SmVO3 (Pnma): theory against experiment

Density
- calculated, PBEsol: 7.539 g/cm³
- calculated, r²SCAN+U+rVV10: 7.18 g/cm³
- calculated, PBE: 7.09 g/cm³
- calculated, r²SCAN+U: 7.12 g/cm³
- measured: 7.03 g/cm³ (perovskite, from unit-cell volume)